Simulation summary

Task: estimate the LAK on r2SCAN geometries result for an O atom (bonded to 2 In and 2 Zn; 3.83 Å from the defect) at interstitial H (charge -1; as a hydroxyl; nearest metals Zn at 2.4 Å, In at 2.5 Å, In at 2.5 Å, In at 2.6 Å and Ga at 2.9 Å) in low-density a-InGaZnO₄ model with ρ = 5.53 g·cm⁻³ (remark: such values missed their lab check; a learned potential made the glass; it may ionize in a larger cell; metals trap two of the electrons, and in HSE06 such forms are almost never as stable as charge +1).
Answer: C_Q(¹⁷O) 2.26 MHz